When a F interstitial (Fᵢ) in MgO (charge state -1) is calculated with HSE, the F-Mg bond length (4 nearest Mg atoms) is 1.87 angstrom, the stretching force constant between fluorine and each of its 4 nearest magnesium atoms is 9.0 eV/Å², the F-O bond length (4 nearest O atoms) is 2.16 angstrom and the stretching force constant between fluorine and each of its 4 nearest oxygen atoms is 10.8 eV/Å².